Simulation summary

| crystal | space group | method | energy relative to the composition-weighted average of BaMo3Te3 and KMo3Te3 in their P63/m forms [meV atom⁻¹] |
|---|---|---|---|
| KBaMo6Te6 | P-6, hexagonal | r2SCAN+SOC | -6.269 |